[DD-r2SCANH with spin-orbit coupling] Ruddlesden–Popper Zr2Ba3O7: calculated bandgap = 5.68 eV
[r2SCAN+rVV10] Sn3S4 (C2/m, No. 12): E_f = -0.43 eV per atom
[QSGW with the vertex] ZrSe3 (P21/m, No. 11): quasiparticle band gap from QSGW including vertex corrections = 1.37 eV, minimum direct band gap from QSGW with vertex corrections = 1.59 eV; vs experimental value: optical gap 1.2 eV (ZrSe3 type, optical absorption)
[DFT-r2SCAN] ZrSrSe3 (Pnma, No. 62): bulk modulus B0 = 49 GPa